Simulation summary

According to r2SCAN ΔSCF on r2SCAN+rVV10 geometries, a surface O atom (bonded to H and 2 Hf, and to Si of the adsorbate; 1.8 Å below the adsorbate-free surface's top heavy atom) beside intact adsorbed Si(OEt)4 on amorphous HfO2 with 6.7 OH per nm² (coverage 0.84 per nm²) (remark: its lab check passed, but had no case like this; one small patch, and a learned potential made the glass; a bond of the surface opens) has an O 1s binding energy (referenced to the vacuum level of the adsorbate-free surface, calibrated to one measured line) of 537.27 eV, a binding energy offset of the oxygen 1s photoemission peak from the substrate's own peak of 2.92 eV, an O 1s XPS shift due to initial-state effects, measured from the substrate's own peak of 1.84 eV and a screening component of the substrate-referenced oxygen 1s binding-energy shift of 1.08 eV.
According to PBEsol at r2SCAN's lattice, a vacant Ga site neighboring the H interstitial in IGZO (P2/m) (Ga and Zn ordered in rows, charge -2, Cs symmetry, local vibrational mode: the 2nd highest of 3, a bend or wag of H across its bond to O) has an ω_harm of 966 cm-1.
At the r2SCAN+rVV10 level, an S atom (in F2S, which has no bond to the surface; bonded to 2 F) of reacted SF6 (split into F2S (with no bond to the surface) and 4 × F (on Ti)) on bare (100) face of TiN (adsorption density 0.86 nm⁻²) (remark: other products may be lower) shows a bond distance R(S–F) of 1.61 angstrom and a height h above the top non-H atom of the adsorbate-free slab of 4.1 angstrom.
At the transition-state theory on ωB97M-V//r2SCAN+rVV10 level, tetrakis(dimethylamido)hafnium adsorbed on a full inhibitor layer of 1,2,4-triazole (bound by triazole + NH2* → C2H2N3* + NH3; 3.4 per nm²), less one molecule per cell, on amorphous Si₃N₄, surface groups: 4.3 NH₂/nm² + 4.3 NH/nm² (A = 1.16 nm² per cell) (remark: not checked against measurements; one patch of a glass that a learned potential made; the slab has a lower form; with estimated vibrations) shows a k_B T² d ln k_des/dT for molecular desorption at 250 °C of 1.51 eV, a log10(k_des/s⁻¹) for molecular desorption at 150 °C of 4.4, a log10(k_des/s⁻¹) for molecular desorption at 250 °C of 7.9 and a log10(k_des/s⁻¹) for molecular desorption at 350 °C of 10.2.
At the r2SCAN-D4//ωB97X-D3(BJ) level, dissociative electron attachment to gas-phase AlCl₂(NH₃) yielding Cl⁻ and AlCl(NH₃) (remark: not checked against measurements) shows a thermochemical threshold E_th(0 K) of 0.46 eV.
According to r2SCAN + T-matrix and Boltzmann transport, F on Si's site in diamond cubic Si (Fd-3m) (charge +1, F relaxed off the site, no free-carrier scattering, 1e20 defects/cm³) (remark: this method missed its lab check on dopants that give free carriers; rough, as an atom is too loosely held to be harmonic) has a decrease in the lattice contribution to the thermal conductivity at 300 K of 73 % and an increase in thermal resistivity at 300 K of 16 m K/kW.
According to RPBE//rev-vdW-DF2, cyclo[CH2CH2CH2CH2CH2CH] adsorbed on Al-terminated Al3Ti(110) (remark: the same calculation in rev-vdW-DF2 missed its lab check) has a formation energy (reference species: CH₄(g), H₂(g)) of 5.81 eV.
According to RPBE, cobalt at the coincidence-lattice interface of copper (111) with the titanium-terminated (111) face of TiN (solute coverage 1 atom per 0.66 nm², 4:3 coincidence cell, 30° rotation, TiN strained -2.4% and -2.4%) (remark: the same calculation in r2SCAN missed its lab check; an idealized interface, with no sites tried inside the TiN; the conductor would break within itself first) has a Rice-Wang embrittlement energy per solute atom, signed negative for embrittlers and positive for cohesion enhancers, solute ending up on the Cu fracture surface of 0.41 eV.